First-principles data

wurtzite AlN containing 33.3 at.% scandium relative to total cations ((0001) layer biaxially strained by +2%, one Al32Sc16N48 quasirandom cell, no configurational averaging) was studied in DFT-PBEsol (remark: the same calculation in r2SCAN+rVV10 missed its lab check), where its k_t² equals 39.6 %. Within r2SCAN+rVV10, AlN (wurtzite), Li content 16.7% and Ta content 16.7% of cation sites (unstressed, disorder represented by a single Al32Li8Ta8N48 quasirandom cell) (remark: this method missed its lab check; functionals disagree widely) is found to have a k_t² of 27.0 %. AlN (wurtzite), Ca content 8.33% and Ti content 8.33% of cation sites ((0001) layer biaxially strained by +1%, one Al40Ca4Ti4N48 quasirandom cell, no configurational averaging) was studied in DFT-PBEsol (remark: the same calculation in r2SCAN+rVV10 missed its lab check), where its k_t² equals 13.3 %. Within DFT-r2SCAN, AlN (wurtzite), Mg content 16.7% and Si content 16.7% of cation sites ((0001) layer biaxially strained by -1%, one Al32Mg8Si8N48 quasirandom cell, no configurational averaging) (remark: the same calculation in r2SCAN+rVV10 missed its lab check) is found to have a k_t² of 4.6 %. wurtzite Al0.67Sc0.33N with Ga on 16.7% of the cation sites ((0001) film at -3% biaxial strain, one quasi-random Al24Sc16Ga8N48 cell) was studied in r2SCAN+rVV10 (remark: this method missed its lab check), where its k_t² equals 5.4 %. Within r2SCAN+rVV10, wurtzite AlN with La on 33.3% of the cation sites ((0001) film at -3% biaxial strain, one quasi-random Al32La16N48 cell) (remark: this method missed its lab check; functionals disagree widely) is found to have a k_t² of 0.3 %. Within DFT-r2SCAN, wurtzite Al0.75Sc0.25N containing 16.7 at.% yttrium relative to total cations ((0001) layer biaxially strained by 0%, one Al28Sc12Y8N48 quasirandom cell, no configurational averaging) (remark: the same calculation in r2SCAN+rVV10 missed its lab check) is found to have a k_t² of 19.5 %. layer-ordered wurtzite ZnO with Mg on 25% of cation sites, all in every second (0001) cation layer (Zn36Mg12O48 cell at its equilibrium lattice parameters) was studied in DFT-PBEsol (remark: not checked against measurements), where its k_t² equals 10.0 %. Within DFT-r2SCAN, wurtzite ZnO with lanthanum substituted on 4.17% of cation sites and a compensating cation-vacancy concentration of 2.08% of cation sites (unstressed, disorder represented by a single Zn45La2O48 quasirandom cell) (remark: not checked against measurements) is found to have a k_t² of 9.5 %. wurtzite AlN with Mg on 16.7% of the cation sites and Hf on 16.7% of the cation sites ((0001) film at +3% biaxial strain, one quasi-random Al32Mg8Hf8N48 cell) was studied in DFT-r2SCAN (remark: the same calculation in r2SCAN+rVV10 missed its lab check), where its k_t² equals 37.0 %. wurtzite AlN with Sc on 16.7% of the cation sites, with the dopants filling adjacent basal planes in turn (stress-free, Al40Sc8N48 cell) was studied in DFT-HSE06 (remark: the same calculation in r2SCAN+rVV10 missed its lab check), where its k_t² equals 8.1 %. Within DFT-r2SCAN, wurtzite AlN with Zr on 6.25% of the cation sites and compensating vacancies on 2.08% of the cation sites ((0001) film at -3% biaxial strain, one quasi-random Al44Zr3N48 cell) (remark: the same calculation in r2SCAN+rVV10 missed its lab check) is found to have a k_t² of 8.6 %. Within DFT-HSE06, wurtzite-structure GaN alloyed with Sc at 25% cation-site occupancy, Sc atoms filling entire columns along c (Ga36Sc12N48 cell at its equilibrium lattice parameters) (remark: not checked against measurements) is found to have a k_t² of 5.7 %. wurtzite ZnO with Be on 25% of the cation sites (stress-free, one quasi-random Zn36Be12O48 cell) was studied in DFT-PBEsol (remark: not checked against measurements; functionals disagree widely), where its k_t² equals 4.8 %. wurtzite GaN with Gd on 25% of the cation sites (stress-free, one quasi-random Ga36Gd12N48 cell) was studied in DFT-HSE06 (remark: not checked against measurements), where its k_t² equals 6.1 %. Within DFT-r2SCAN, Al0.75Sc0.25N:As (wurtzite, 4.17% of anion sites substituted) (unstressed, disorder represented by a single Al36Sc12N46As2 quasirandom cell) (remark: the same calculation in r2SCAN+rVV10 missed its lab check) is found to have a k_t² of 10.9 %. wurtzite Zn0.67Mg0.33O with Hf on 4.17% of the cation sites and compensating vacancies on 4.17% of the cation sites (stress-free, one quasi-random Zn28Mg16Hf2O48 cell) was studied in r2SCAN+rVV10 (remark: not checked against measurements), where its k_t² equals 23.7 %. Within DFT (LDA), AlN (wurtzite), Zn content 16.7% and Zr content 16.7% of cation sites ((0001) layer biaxially strained by -2%, one Al32Zn8Zr8N48 quasirandom cell, no configurational averaging) (remark: the same calculation in r2SCAN+rVV10 missed its lab check) is found to have a k_t² of 7.7 %. GaN (wurtzite), Be content 8.33% and Zr content 8.33% of cation sites (unstressed, disorder represented by a single Ga40Be4Zr4N48 quasirandom cell) was studied in DFT-HSE06 (remark: not checked against measurements), where its k_t² equals 2.7 %. Within DFT-r2SCAN, wurtzite Al0.75Sc0.25N doped with Zn on 6.25% of cation sites and charge-compensated by vacancies on 2.08% of the N sites (unstressed, disorder represented by a single Al33Sc12Zn3N47 quasirandom cell) (remark: the same calculation in r2SCAN+rVV10 missed its lab check) is found to have a k_t² of 13.3 %. wurtzite Al0.83Sc0.17N with Ga on 16.7% of the cation sites (stress-free, one quasi-random Al32Sc8Ga8N48 cell) was studied in DFT (LDA) (remark: the same calculation in r2SCAN+rVV10 missed its lab check), where its k_t² equals 11.2 %. AlN (wurtzite), Mg content 25% and Ti content 25% of cation sites (unstressed, disorder represented by a single Al24Mg12Ti12N48 quasirandom cell) was studied in r2SCAN+rVV10 (remark: this method missed its lab check), where its k_t² equals 15.9 %. Within DFT-r2SCAN, wurtzite AlN with Zn on 16.7% of the cation sites and Hf on 16.7% of the cation sites ((0001) film at +1% biaxial strain, one quasi-random Al32Zn8Hf8N48 cell) (remark: the same calculation in r2SCAN+rVV10 missed its lab check) is found to have a k_t² of 15.6 %. GaN (wurtzite), Ca content 8.33% and Ge content 8.33% of cation sites (unstressed, disorder represented by a single Ga40Ca4Ge4N48 quasirandom cell) was studied in DFT (LDA) (remark: not checked against measurements), where its k_t² equals 2.1 %.